Computed values

| formula | space group | theory | theoretical energy difference ΔE (absorption onset minus band gap) [eV] | direct-transition absorption onset at α = 10 × 10⁴ cm⁻¹ [eV] | coefficient of direct absorption for 589 nm light [per μm] | photovoltaic efficiency limit of a 0.5 μm film from direct optical transitions [%] |
|---|---|---|---|---|---|---|
| monoclinic Li3CeCl7 | Cm, monoclinic | r2SCAN+rVV10 shifted to the HSE06 gap | 0.05 | 2.82 | 0.00 | 10.3 |